First-principles data

compound & space group & case & functional & remark & result \\
\hline
amorphous gallium-zinc oxide (1:1 Ga:Zn) & - & Ga atom (bonded to 4 O; 3.90 Å from the defect) at interstitial H (charge -1; as a hydroxyl; nearest metals Zn at 2.2 Å, Zn at 2.3 Å, Ga at 2.4 Å, Ga at 2.5 Å and Zn at 2.6 Å) & LAK on r2SCAN geometries & such values missed their lab check; a learned potential made the glass; metals trap two of the electrons; includes a lasting rearrangement of the glass & quadrupole coupling C_Q of ⁷¹Ga 17.8 MHz \\
amorphous In-Zn oxide (In:Zn = 1:5) & - & O atom (neighbours Zn at 1.98 Å (which has 4 O), Zn at 2.02 Å (4 O), In at 2.18 Å (5 O), In at 2.34 Å (5 O); 2.62 Å from the defect) at an O vacancy holding one H (charge +1; as H on metal; the missing O was bonded to 2 In and 1 Zn; nearest metals Zn at 2.0 Å, In at 2.1 Å, In at 2.5 Å, Zn at 2.8 Å and Zn at 3.2 Å) & DFT (r2SCAN) & not checked against measurements; a learned potential made the glass; without the cell's charged background, about 0.2 eV higher per unit of positive charge; with the core hole its sign may differ & initial-state O 1s binding-energy shift (relative to its element's mean in the defect-free film) 0.06 eV; initial-state O 1s binding-energy shift (relative to the same atom without the defect) 0.47 eV \\
RhSi & Pnma, #62 & interstitial Ta (Ta_i) diffusion, short axis b, intermediate axis a, long axis c & DFT (r2SCAN) & - & Bader charge of Ta (in the lowest state) 1.32 e; magnetic moment of Ta (in the lowest state) 0 μB; relaxation volume (in the lowest state) 26.3 Å³; shortest Ta-Rh distance (in the lowest state) 2.46 Å; shortest Ta-Si distance (in the lowest state) 2.53 Å \\
4H-SiC & - & complex of a B substitutional on C and a Si-site vacancy, h site of Si, k site of C, net magnetization 1 μB in the 0 charge state and 2 μB in the -1 charge state, 0 charge state in a metastable structure & hybrid DFT (HSE06) & the same atoms are lower as another defect; may be a broken-symmetry spin state; such energies were too low in their lab check & vertical emission energy if radiative (electron capture at charge 0) 1.80 eV; vertical photoionization energy (electron release from charge -1) 2.33 eV; vertical emission energy if radiative (hole capture at charge -1) 0.81 eV; vertical photoionization energy (hole release from charge 0) 1.34 eV \\
the gas-phase protolysis WF6 + CH3C(O)OH → W(CH3C(O)O)F5 + HF & - & - & ωB97X-D3(BJ) & - & W-O distance (new bond in the first product) 1.84 Å; W-O Mayer bond order (new bond in the first product) 1.23; Hirshfeld charge on the W in the first product 0.96 e; H-F distance (new bond in the second product) 0.93 Å; H-F Mayer bond order (new bond in the second product) 0.97 \\
pseudomorphic Al0.25Ga0.75N on GaN(0001) & - & N atom (bonded to 4 Ga at 1.93 to 1.97 Å; 3.2 Å from the defect's centre; 3.6 Å into the GaN from the interface at the N face (000-1) of GaN) at an N vacancy (charge +1; 3.6 Å into the GaN from the interface at the N face (000-1) of GaN) in a stack & hybrid DFT (HSE06) & one small model of the interface; the alloy is an ordered stand-in & intrinsic-atomic-orbital (IAO) charge of N (ground state) -0.84 e \\
wurtzite GaN & - & complex of a Ca substitutional on Ga and a Ga-site vacancy, spin magnetic moments of 1 and 0 μB in charge states +1 and 0, respectively & DFT (r2SCAN) & the same atoms are lower as another defect; from an extrapolated curve; such barriers missed their lab check, and real ones can be far lower & classical capture barrier from the configuration-coordinate curves (hole capture at charge 0) 0.01 eV \\
α-Al2O3 & R-3c, #167 & complex of a C substitutional on O and a Cl substitutional on O, minimum-energy configuration at every charge state & DFT (r2SCAN) & not checked against measurements & relaxation volume (charge +1, Fermi level at the valence band top) 16.5 Å³; relaxation volume (charge +1, Fermi level at the conduction band bottom) 24.4 Å³; slope of the formation energy with tensile biaxial strain in the (001) plane (charge +1, Fermi level at the valence band top) -378 meV/%; slope of the formation energy with tensile strain under uniaxial stress along [100] (charge +1, Fermi level at the valence band top, minimum over orientations) -150 meV/%; slope of the formation energy with tensile strain under uniaxial stress along [100] (charge +1, Fermi level at the valence band top, maximum over orientations) -108 meV/% \\
ScAl & Pm-3m, #221 & freestanding [110]-oriented nanowire, 1.36 nm in diameter,, wire stoichiometry Al18Sc18, 36 atoms in the 1D unit cell, temperature 300 K, axial current flow & DFT (r2SCAN) & not checked against measurements; magnetic here, unlike the bulk, perhaps spuriously; functionals differ widely on its moments & ballistic conductance (Fermi level shifted by -0.2 eV) 3.74 G₀; ballistic conductance (Fermi level shifted by -0.1 eV) 3.86 G₀; ballistic conductance (Fermi level shifted by +0.1 eV) 2.68 G₀; ballistic conductance (Fermi level shifted by +0.2 eV) 2.85 G₀ \\
amorphous In-Ga-Zn oxide (In:Ga:Zn = 5:1:3) & - & O atom (bonded to 3 In; 3.31 Å from the defect) at an O vacancy with one H 2.5 Å away (charge -1; as H on metal; the missing O was bonded to 3 In and 1 Zn; the metals nearest to the vacant site are In at 1.6 Å, In at 1.8 Å, Zn at 2.7 Å, In at 2.7 Å and In at 3.3 Å) & DFT (r2SCAN) & not checked against measurements; a learned potential made the glass; metals trap two of the electrons, and in HSE06 such forms are almost never as stable as charge +1; without the cell's charged background, about 0.2 eV higher per unit of positive charge; with the core hole its sign may differ & initial-state O 1s binding-energy shift (relative to its element's mean in the defect-free film) -0.63 eV; initial-state O 1s binding-energy shift (relative to the same atom without the defect) -0.26 eV \\
ethanethiol molecule adsorbed on the clean (110) surface of IrO2 & - & molecular adsorption, coverage 0.83 nm⁻² & r2SCAN+rVV10 & the thin slab distorts; at best metastable, as a reacted form is lower in r2SCAN+rVV10 & shortest bond from adsorbate C to surface Ir 2.52 Å; shortest bond from adsorbate S to surface Ir 2.30 Å; shortest bond from adsorbate H to surface Ir 1.84 Å; shortest hydrogen bond (S-H···O, from the adsorbate's H to the acceptor) 2.12 Å; largest change in C-H bond length on adsorption 0.056 Å; largest change in S-H bond length on adsorption 0.024 Å \\
TaN & P-6m2, #187 & Bi substitutional on Ta & PBEsol on r2SCAN geometries & not checked against measurements & solution energy (against bulk Bi and bulk Ta) 6.93 eV \\
splitting of surface-bound N2O into surface-bound NO and N on the rhodium (111) surface already carrying 1.9 ethylcyclopentadienyl ligands per square nanometer & - & 1.57 nm² surface supercell & rev-vdW-DF2 & not checked against measurements & reaction energy (each species adsorbed separately) -1.74 eV \\
HfAl2O5 (amorphous) & - & one N2 molecule, at rest in the deepest energy well of a single cell, centered 0.73 Å from the closest atom of the undisturbed matrix, with a closest contact of 2.30 Å between N and Hf & r2SCAN+rVV10 & a learned potential made the glass; bonds of the glass change; for the intact gas, which may also react with the glass; counted from a lower form of the glass & harmonic wavenumber of the guest with the glass held still (highest mode) 2470 cm-1; harmonic wavenumber of the guest with the glass held still (2nd highest mode) 360 cm-1; harmonic wavenumber of the guest with the glass held still (3rd highest mode) 330 cm-1; harmonic wavenumber of the guest with the glass held still (4th highest mode) 270 cm-1; harmonic wavenumber of the guest with the glass held still (5th highest mode) 240 cm-1; harmonic wavenumber of the guest with the glass held still (6th highest mode) 190 cm-1 \\
SiHCl3* → SiHCl2* + Cl* on Si-terminated C54-TiSi2(111) with preadsorbed N(CH3)2 at 3.7 nm⁻² & - & 1.36 nm² surface supercell & harmonic transition-state theory on optB88-vdW//rev-vdW-DF2 & the same calculation in rev-vdW-DF2 missed its lab check on clean surfaces' barriers; the barrier may be too high, as the path starts above the reactants' lowest state; the surface itself rearranges; only an estimate, as no saddle converged & log10 of the forward rate constant in s⁻¹ (200 °C) -0.7; log10 of the forward rate constant in s⁻¹ (300 °C) 1.4; log10 of the forward rate constant in s⁻¹ (400 °C) 2.8; log10 of the reaction probability per collision from the gas (300 °C, if the layer doesn't block it) -10.3 \\
wurtzite AlN & P63mc, #186 & complex of a Zr substitutional on Al and an Al-site vacancy, charge 0, spin 1, about Cs symmetry, nucleus: Zr with 5 N at 1.95 to 2.57 Å, part of the defect, 4.27 Å from the atom with the most spin & DD-PBE0 on HSE06 geometries & the isotropic part is numerically unsure by about 3 MHz; the isotropic part lacks core polarization & isotropic ⁹¹Zr hyperfine coupling a 0.70 MHz \\
substitutional carbon (C_O) with additional hydrogen near the a-HfO2/a-InGa3Zn2O8 heterointerface & - & 0.1 angstroms inside the HfO2 (amorphous) from interface 1 & TASK & one site in one model; a metastable level in HSE06; the glass itself may hold the carrier; the same calculation in HSE06 missed its lab check & transition level above valence band of amorphous InGa3Zn2O8 (0/-1) 2.14 eV \\
amorphous In-Ga-Zn-O (In:Ga:Zn = 2:1:2) & - & Ga atom (bonded to 5 O at 1.84 to 2.10 Å), defect-free quenched configuration #6 & HSE06 on r2SCAN geometries & such values missed their lab check; a learned potential made the glass & quadrupole coupling C_Q of ⁷¹Ga -22.6 MHz \\
Ge(111) with a single hydrogen atom chemisorbed on each first-layer germanium atom & - & etch step (*Ge)Ge(OH)3 + H2O(g) → *GeH + Ge(OH)4(g) (H2O breaking the last Ge-Ge back bond; once the site has reacted with 2 H2O), 1.25 nm² supercell & RPBE//r2SCAN+rVV10 & not checked against measurements; may include the relief of strain in an etched pit & reaction energy (from the separated reactants to the separated products) -0.58 eV; reaction energy (from the separated reactants to the adsorbed products, before desorption) -0.31 eV; desorption energy of the gaseous product -0.26 eV \\
aqueous Si-N acid hydrolysis of Si(NHSiH3)(NH2)2-NH2 (SiN cluster model) with H3O⁺ & - & with 3 extra explicit water molecules and 1 M etchant, via an associative route & ωB97M-V/SMD//B3LYP-D4 & this method missed its lab check; the change with temperature is unreliable; ωB97M-V's Si-N barriers are far below those from measured etch rates & Gibbs energy barrier at 80 °C (largest rise from the reactants or any minimum reached first, even off the path) 28.3 kJ/mol; log10 of the Eyring rate per bond in s⁻¹ (80 °C, 1 mol/L of etchant) 8.7; Gibbs energy barrier at 160 °C (largest rise from the reactants or any minimum reached first, even off the path) 34.4 kJ/mol \\
a free-standing (011) film of 8 cation layers cut from polar orthorhombic (Pca21) Hf0.5Zr0.5O2 & - & polar axis c, Hf and Zr in alternate planes, with 1 HCl taken up on each face per 37 Å² cell & r2SCAN on r2SCAN+rVV10 geometries & not checked against measurements; it may have no barrier to the lower form; sensitive to the arrangement of H; only metastable & vacuum level at the polarization's positive face minus that at its negative face -1.99 eV \\
excess Ni atom in a SiC:H dielectric with 42% H & - & q = 0, mean over supercells & HSE06 on r2SCAN geometries & not checked against measurements; the glass is a bond-switching model & barrier to migrate 10 Å from its lowest site 1.83 eV \\
hydroxylated hexagonal La2O3(0001), with 10.0 OH per nm² & - & C atom (in C3H8AlO2; bonded to 3 H and C; one of 2 alike) of the adsorbed product of the step O-AlMe(OiPr)* + H2O → O-Al(OH)(OiPr)* + CH4 (earlier: AlMe2(OiPr) monomer binds at O-H and loses Me as CH4), coverage 0.83 per nm² & PBEsol ΔSCF on r2SCAN+rVV10 geometries & not checked against measurements; one of several forms of this termination; the surface is metastable, as it has a lower form; the product may have lower forms; a little less sure, as it converged slowly & core-level C 1s binding-energy shift (relative to C bonded to 3 H and C in gaseous AlMe2(OiPr)) -1.61 eV \\
amorphous indium-gallium oxide (1:1 In:Ga) & - & O atom (bonded to 2 In and 1 Ga at 1.83 to 2.36 Å), defect-free quenched configuration #8 & DFT (r2SCAN) & such values missed their lab check; a learned potential made the glass & quadrupole coupling C_Q of ¹⁷O 5.55 MHz; field-gradient asymmetry η 0.29 \\
HfN(100) slab, initially bare, with F surface coverage of 29.4 atoms per square nanometre & - & surface unit cell of 0.81 nm² & rev-vdW-DF2//r2SCAN+rVV10 & a rebuilt layer, which a real surface needn't reach; the slab may be too thin & work function 6.97 eV; change in work function from the unmodified surface 4.14 eV \\
2D PbGeSe2 (SnS prototype), top Ge+Se, bottom Pb+Se & - & polar initial guess, then relaxed & DFT (r2SCAN) & not checked against measurements & effective charge of a metal atom over its polar displacement 4.5 e \\
monoclinic HfO2 & - & Se substitutional on O, threefold O site, neutral, Se relaxed off-site & DFT (PBEsol) & - & distance from Se to Hf (the 3rd nearest Hf among the neighbors of Se and of its starting site) 2.66 Å; stretching force constant between Se and Hf (the 3rd nearest Hf among the neighbors of Se and of its starting site) 4.6 eV/Å²; distance from Se to O (the 2nd nearest O among the neighbors of Se and of its starting site) 2.75 Å; stretching force constant between Se and O (the 2nd nearest O among the neighbors of Se and of its starting site) 3.8 eV/Å²; distance from Se to O (the 3rd nearest O among the neighbors of Se and of its starting site) 2.90 Å; stretching force constant between Se and O (the 3rd nearest O among the neighbors of Se and of its starting site) 2.6 eV/Å² \\
oxygen outdiffusion at the platinum (111) surface & - & weakest-bound O_ads of 7 per cell (14.8 atoms nm⁻²), starting 2.15–4.3 Å below the surface and ending in the first 2.15 Å below it, both at minimum-energy sites, coadsorbates staying on the surface & rev-vdW-DF2 & not checked against measurements; metastable, as a structure with a displaced host atom lies lower; the saddle leads to a state with a displaced host atom; not the effective barrier, as the route passes a lower minimum that would trap the atom & energy of the saddle point relative to the starting site (without zero-point energy) 0.60 eV \\
a Si dangling bond (backed by three Si) near the interface of HfO2 on Si(001) & - & 0.7 Å into the Si from interface 2, the lower (001) face of Si against HfO2, total charge 0, reaction: Si• + H2S → Si-SH + H & hybrid DFT (HSE06) & one path at one site in one model; a route with other bond changes is lower; the released atom ends up bonded, not free; the reactants have a lower arrangement; not checked against measurements & forward barrier 0.22 eV \\
Si(100)-(2×1) with the dangling bond of every dimer atom saturated by one Cl & - & Ti atom (in I3Ti; bonded to 3 I, and to Cl of the surface) of reacted TiI4 (split into ClI3Ti (with Cl from the slab, with no bond to the surface) and I (on Si)), adsorption density 0.85 nm⁻² & r2SCAN ΔSCF on r2SCAN+rVV10 geometries & not checked against measurements; other products may be lower; less sure for a transition metal in a compound & initial-state part of the Ti 2p3/2 shift (relative to Ti bonded to 4 I in gaseous titanium tetraiodide) 0.29 eV \\
the gas-phase protolysis NbH2F3 + H2 → NbH3F2 + HF & - & - & transition-state theory with Eckart tunneling on PBE0-D3(BJ)//ωB97X-D3(BJ) & the same calculation in ωB97M-V missed its lab check on rates & log10 of the rate constant in cm³ molecule⁻¹ s⁻¹ (100 °C, high-pressure limit) -27.7; log10 of the rate constant in cm³ molecule⁻¹ s⁻¹ (200 °C, high-pressure limit) -24.3; log10 of the rate constant in cm³ molecule⁻¹ s⁻¹ (300 °C, high-pressure limit) -22.2; log10 of the rate constant in cm³ molecule⁻¹ s⁻¹ (400 °C, high-pressure limit) -20.6 \\
dissociation of adsorbed SiH3CH3 into adsorbed SiH2CH3 and H on the Cl-covered, Si-terminated Mo3Si(110) surface (8.9 Cl nm⁻²) & - & 1.35 nm² surface supercell & harmonic transition-state theory on r2SCAN+rVV10//rev-vdW-DF2 & the same calculation in rev-vdW-DF2 missed its lab check on clean surfaces' barriers; the layer rearranges into a higher form than its reference, and a lower one may exist; only an estimate, as no saddle converged & log10 of the forward rate constant in s⁻¹ (200 °C) -0.3; log10 of the forward rate constant in s⁻¹ (300 °C) 1.6; log10 of the forward rate constant in s⁻¹ (400 °C) 2.9; log10 of the backward rate constant in s⁻¹ (300 °C, per site at unit coverages) 7.8; log10 of the reaction probability per collision from the gas (300 °C, if the layer doesn't block it) -10.8 \\